First-principles data

r²SCAN gives tetragonal GdNiBC in P4/nmm, #129 a magnetic moment enhancement for a volume increase of 1% of 0.02 %. r²SCAN gives TaMnSi in P-62m a magnetic moment enhancement for a volume increase of 1% of 2.38 %.